{"formula": "InSe", "case": "2D sheet, bilayer, parallel stacking, Se over Se", "xc": "HSEsol", "calculated smallest direct gap [eV]": 1.952}
{"formula": "ZrS2", "case": "2D sheet", "xc": "HSEsol", "calculated smallest direct gap [eV]": 2.539}
{"formula": "InGaS2", "case": "sheet", "xc": "r2SCAN+D3(BJ)", "calculated smallest direct gap [eV]": 2.543}
{"formula": "MoTe2", "case": "sheet, two layers, parallel, Te over a hollow", "xc": "hybrid DFT (HSE06)", "calculated smallest direct gap [eV]": 1.567}
{"formula": "Al2TeSe", "case": "sheet", "xc": "HSE06@PBE", "calculated smallest direct gap [eV]": 2.655}
{"formula": "Ga2TeSe", "case": "2D sheet, parallel-stacked bilayer, Te on top of Se", "xc": "DFT (LDA)", "calculated smallest direct gap [eV]": 0.791}
{"formula": "SnS2", "case": "2D sheet", "xc": "r2SCAN+D3(BJ)", "calculated smallest direct gap [eV]": 2.229}
{"formula": "Ga2SeS", "case": "2D sheet, 2L, θ = 180°, S-over-hollow registry", "xc": "r2SCAN+rVV10", "calculated smallest direct gap [eV]": 2.128}